r2SCAN shifted to the HSE06 gap gives Ra₂LuNpO₆ (space group Fm3̄m) a direct absorption edge (α = 10 μm⁻¹) of 5.34 eV, a 589 nm absorption coefficient due to k-conserving transitions of 0.00 per μm and an ideal PCE at 0.5 μm absorber thickness (direct transitions only) of 1.1 %.